Calculated properties

Crystal, Space group, Case, Theory, Remark, Net spin on the atom (in its Voronoi cell) [electrons]
monoclinic HfO₂, "P2₁/c, No. 14", "Nb–C defect pair (Nb_Hf–C_O), charge 0, spin 1/2, on the O site with 4 Hf at a mean 2.20 Å, about C1 symmetry, nucleus: Hf with 6 O at 2.03 to 2.28 Å and 1 C at 2.26 Å, 2.26 Å from the atom with the most spin", r2SCAN on HSE06 geometries, this charge is never the stable one, 0.020